rhombohedral ordered Ba0.5Ca0.5F2(11-20) slab (R-3m, rhombohedral), t_film = 4.2 Å / CHGNet 0.3.0 (machine-learned potential) / surface energy 0.34 J/m²
cubic LiZn(110) slab (Pm-3m, cubic), t_film = 10.7 Å / MS2 (remark: doubtful: it includes the strain energy of another functional's geometry) / surface energy 0.81 J/m²